Calculated properties

Compound; System; Method; dav(Te–O_carboxyl) [Å]; Mean Te=O distance [Å]; Mean bond length ⟨Te–OH⟩ [Å]; H-bond count with outer waters (solute as donor); Total number of HBs accepted from the outer solvating waters
[TeO(C2O4)(OH)4]²⁻ dissolved in water; "octahedral, singlet, ligand bound by 1 carboxyl O; ligand, in any protonation state: oxalate"; B3LYP-D4/C-PCM with 12 explicit outer waters; 2.153; 1.883; 1.968; 3; 11